Computed values

Crystal	Symmetry	Functional	Remark	Formation energy referenced to the P63/mmc phases of Ti₃In and Ti₃Bi [meV per atom]
BiInTi₆	P-6m2, No. 187	DFT (LDA)	doubtful: it includes the strain energy of another functional's geometry	-6.159